Computed values

r2SCAN+D3(BJ) predicts that LaLuCl2Br4 [C2] (remark: doubtful) has a CBM effective mass of 3.51 m0.
HSE06+BSE gives CsMgF3 [Pm-3m] (started as Pm-3m) a refractive index at 589 nm including excitonic effects of 1.633.
PET-OMat-S (machine-learned potential) gives Au6 Mn1 Ta1 [C2/m] a bulk elastic modulus of 144 GPa.
DFT-PBEsol predicts that Li2 S1 Se3 Ta2 [P3m1] has an orientationally averaged effective hole mass (harmonic average) of 0.697 m0, a Voigt–Reuss–Hill shear modulus of 55.66 GPa, a Young's modulus E in the Hill approximation of 135.7 GPa, a second-order elastic constant C11 of 181.1 GPa and a second-order elastic constant C12 of 44.30 GPa.
DFT (LDA) gives Co4 Ge1 Sc5 [P4/mmm] an average DOS within approximately ±0.2 eV of the Fermi level of 0.619 states/eV per atom and a largest local magnetic moment (spin contribution) of 0.000 μB.
rev-vdW-DF2 predicts that HfSn3S4Se2Te2 [Cm] (-2.4% biaxial strain in the (001) plane) has an atomic volume of 25.6 Å3/atom.
PET-OMat-S (machine-learned potential) predicts that Fe1 Mg1 Pd6 [I4mm] has a lowest Γ-point phonon frequency excluding acoustic modes (imaginary reported as negative) of 94.78 cm^-1.
DFT-HSE06 gives Mn6S4SeTe [Cm] (on the lattice of Cd6S4SeTe) a net magnetic moment μ of 2.50 μB/atom.
SevenNet-l3i5 (machine-learned potential) predicts that Mg1 O6 Sc2 Sn1 [R3] (remark: without LO-TO splitting) has a highest optical phonon frequency at Γ of 617 cm^-1.
DFT-HSE06 predicts that La2 O6 Pt1 Zn1 [C2/m] has a calculated energy band gap of 3.41 eV.
QSGW gives Al2 Cd1 O4 [P-42m] a calculated energy band gap of 6.11 eV.
DFT-PBEsol gives Ba1 Rh2 S6 [P-31m] (remark: without LO-TO splitting) a highest optical phonon frequency at Γ of 294 cm^-1.